DFT results

| Crystal | Symmetry | expt. | Functional | Remark | Result |
|---|---|---|---|---|---|
| Cs3Sm2BiTe6 | C2/m | - | HSE06 | 4f levels left out | calculated minimum direct band gap 2.79 eV |
| Zn2(AsO4)(OH) | P-1 | - | GW (G0W0@r2SCAN) | - | calculated minimum direct band gap 5.53 eV; renormalisation factor Z at the valence-band maximum 0.79; renormalisation factor Z at the conduction-band minimum 0.85; calculated SOC-corrected band gap 5.43 eV; calculated direct band gap with SOC 5.53 eV |
| MgNiSi2O6 | C2/c | - | HSE06 | - | calculated minimum direct band gap 5.95 eV |
| monoclinic Bi4Ti3O12 | - | Bi4Ti3O12 (phase not stated): band gap 2.9 eV | GW (G0W0@r2SCAN) | - | calculated minimum direct band gap 4.15 eV; renormalisation factor Z at the valence-band maximum 0.75; renormalisation factor Z at the conduction-band minimum 0.80; calculated SOC-corrected band gap 3.89 eV; calculated direct band gap with SOC 4.01 eV |
| CuAuIn2Se4 | I-42m | - | HSE06 | - | calculated minimum direct band gap 0.23 eV; calculated SOC-corrected band gap 0.17 eV; calculated direct band gap with SOC 0.17 eV |
| Sr3ZrV2O9 | C2 | - | HSE06 | - | calculated minimum direct band gap 2.29 eV |
| RuAs3 | P-1 | - | HSE06 | - | calculated minimum direct band gap 1.56 eV; calculated SOC-corrected band gap 1.43 eV |
| Rb3Tl3CrCl8 | C2/m | - | HSE06 | - | calculated minimum direct band gap 3.19 eV; calculated SOC-corrected band gap 3.14 eV |